Computed values

crystal & symmetry & case & theory & result \\
\hline
Co$_{2}$CuNi$_{3}$ & No. 164 & neutral v$_{Ni}$ center, 36 atoms per supercell & r2SCAN & average outward displacement of the defect's nearest neighbors -0.022 Å; largest host-atom relaxation distance 0.058 Å \\
CsKTe3 & Cmc21 & - & MGGAC & electron effective mass 0.46 m₀ \\